Cr3Ru in No. 123, tungsten-for-chromium substitution (13-fold site), sublattice concentration 1/24 by DFT-PBEsol → lattice constant a 2.854 Å, lattice constant c 5.882 Å, mean distance from the doped site to its 13 nearest neighbours 2.678 Å, change in volume per atom 1.351 %
Al2B3N5 in No. 119, gallium-for-boron substitution (site 2 of 2), 16.7% Ga doping by hybrid DFT (HSE06) → lattice constant a 2.809 Å, lattice constant c 20.32 Å, mean distance from the doped site to its 4 nearest neighbours 1.870 Å, change in volume per atom 7.078 %
ordered Hf0.5Zr0.5Ga3 in No. 123, tin-for-gallium substitution (next to 8 Ga and 4 Hf), sublattice concentration 1/24 by DFT (r2SCAN) → lattice constant a 4.097 Å, lattice constant c 8.205 Å, mean distance from the doped site to its 12 nearest neighbours 2.965 Å, change in volume per atom 1.655 %
M'-lutetium tantalate in No. 13, cerium-for-lutetium substitution, sublattice concentration 1/4 by DFT-PBEsol → lattice constant a 5.092 Å, lattice constant b 5.437 Å, lattice constant c 5.272 Å, mean distance from the doped site to its 8 nearest neighbours 2.413 Å, change in volume per atom 2.945 %
Mg3Nb2O8 in C2/m, Cl substituting for O (next to 1 Nb), 1 in 16 by DFT-PBEsol → lattice constant a 10.37 Å, lattice constant b 6.125 Å, lattice constant c 5.211 Å, mean distance from the doped site to its nearest neighbour 2.346 Å, change in volume per atom 1.077 %
stannite CZTS by hybrid DFT (HSE06) → lattice constant a 5.433 Å, lattice constant c 10.95 Å; vs measured: a = 5.427, c = 10.848 Å (kesterite, powder, X-ray diffraction)
CsLiCd3O4 in No. 8 by DFT (r2SCAN) → lattice constant a 12.16 Å, lattice constant b 3.786 Å, lattice constant c 8.547 Å
RuAl3 in P42/mnm, In substituting for Al (9-fold site), 1 in 24 by DFT (r2SCAN) → lattice constant a 6.497 Å, lattice constant c 6.630 Å, mean distance from the doped site to its 9 nearest neighbours 2.913 Å, change in volume per atom 1.381 %
Pt2Pd4GeSi2 in P1, Fe substituting for Pt (3-fold site), 1 in 6 by DFT-PBEsol → lattice constant a 3.503 Å, lattice constant b 6.470 Å, lattice constant c 6.505 Å, mean distance from the doped site to its 3 nearest neighbours 2.584 Å, change in volume per atom -0.579 %
Zr7C2N5 in No. 2 by DFT (r2SCAN) → lattice constant a 3.267 Å, lattice constant b 5.665 Å, lattice constant c 9.809 Å
Ta4W3 in No. 166 by DFT (r2SCAN) → lattice constant a 4.568 Å, lattice constant c 19.66 Å
LaCrS3 in No. 62, antimony-for-sulfur substitution (next to 2 Cr), sublattice concentration 1/24 by DFT (r2SCAN) → lattice constant a 7.850 Å, lattice constant b 3.861 Å, lattice constant c 13.36 Å, mean distance from the doped site to its 2 nearest neighbours 2.693 Å, change in volume per atom 1.587 %
YFeF6 in No. 12 by r2SCAN+rVV10 → lattice constant a 5.304 Å, lattice constant c 5.095 Å, density 4.135 g/cm³, mean distance to the nearest neighbour 1.960 Å, β of the conventional cell 101.4 °, mean spacing of the layers 3.922 Å
monoclinic indium vanadate in No. 12, niobium-for-indium substitution (site 1 of 2), 12.5% Nb doping by hybrid DFT (HSE06) → lattice constant a 10.31 Å, lattice constant b 9.391 Å, lattice constant c 7.052 Å, mean distance from the doped site to its 6 nearest neighbours 2.055 Å, change in volume per atom -0.292 %
Ba8AuN2 in No. 12, strontium-for-barium substitution (6-fold site), 12.5% Sr doping by DFT (r2SCAN) → lattice constant a 16.66 Å, lattice constant b 9.507 Å, lattice constant c 7.403 Å, mean distance from the doped site to its nearest neighbour 2.378 Å, change in volume per atom -3.241 %
KN2O2SF5 in No. 11, phosphorus-for-oxygen substitution (2-fold site), sublattice concentration 1/8 by r2SCAN+D3(BJ) → lattice constant a 5.301 Å, lattice constant b 5.527 Å, lattice constant c 10.48 Å, mean distance from the doped site to its nearest neighbour 1.700 Å, change in volume per atom 6.480 %
Ca3Al2P4 in No. 15, lead-for-aluminum substitution, sublattice concentration 1/8 by DFT (r2SCAN) → lattice constant a 12.65 Å, lattice constant b 9.891 Å, lattice constant c 6.587 Å, mean distance from the doped site to its 4 nearest neighbours 2.680 Å, change in volume per atom 2.870 %
TiMo3Te8 in No. 25, bismuth-for-tellurium substitution (site 3 of 4), sublattice concentration 1/16 by r2SCAN+rVV10 → lattice constant a 3.527 Å, lattice constant b 14.26 Å, lattice constant c 6.203 Å, mean distance from the doped site to its 3 nearest neighbours 2.969 Å, change in volume per atom -0.033 %
ferroelectric LiTaO3 in R3c, Ni substituting for Li, 1 in 8 by DFT (r2SCAN) → lattice constant a 5.143 Å, lattice constant c 13.85 Å, mean distance from the doped site to its 6 nearest neighbours 2.117 Å, change in volume per atom 0.594 %
Ge (germanium) in No. 164, substitutional iridium impurity, sublattice concentration 1/36 by DFT (r2SCAN) → lattice constant a 3.999 Å, lattice constant c 6.571 Å, mean distance from the doped site to its 4 nearest neighbours 2.373 Å, change in volume per atom -0.136 %
CaAuZn2 in No. 63 by DFT (r2SCAN) → lattice constant a 4.515 Å, lattice constant b 10.00 Å, lattice constant c 6.869 Å, density 7.875 g/cm³, mean distance to the nearest neighbour 2.702 Å, shortest distance between two atoms 2.583 Å
FeB (iron monoboride) in No. 141 by DFT-PBEsol → lattice constant a 2.899 Å, lattice constant c 14.84 Å, density 7.100 g/cm³, mean distance to the nearest neighbour 1.954 Å, mean distance from Fe to its 7 nearest neighbours 2.126 Å; vs measured: FeB (orthorhombic, Pnma): density = 6.7 g/cm³
ZrCu6Ga6 in No. 71, manganese-for-copper substitution (site 1 of 2), 16.7% Mn doping by DFT (r2SCAN) → lattice constant a 5.134 Å, lattice constant b 8.351 Å, lattice constant c 8.600 Å, mean distance from the doped site to its 10 nearest neighbours 2.571 Å, change in volume per atom 2.037 %
PtNiAl3 in No. 156 by DFT (r2SCAN) → lattice constant a 4.117 Å, lattice constant c 5.032 Å, density 7.527 g/cm³, mean distance to the nearest neighbour 2.467 Å, mean distance from Ni to its 11 nearest neighbours 2.607 Å